DFT results

According to HSEsol, tetragonal ZrIn3 (I4/mmm) (-1.2% biaxial strain in the (001) plane) has a lowest optical phonon frequency at Γ (imaginary shown as negative) of 82.44 cm⁻¹.
According to r2SCAN+D3(BJ), 1T-VTe2 (P-3m1) (-1.5% biaxial strain in the (0001) plane) has a lowest optical phonon frequency at Γ (imaginary shown as negative) of 69.02 cm⁻¹.